{"compound": "β-Si3N4", "system": "antisite N on the Si sublattice, 0 charge state, S = 1/2, symmetry close to C1", "method": "PBEsol on HSE06 geometries", "net spin on all the N atoms [electrons]": 0.90, "net spin on all the Si atoms [electrons]": 0.10}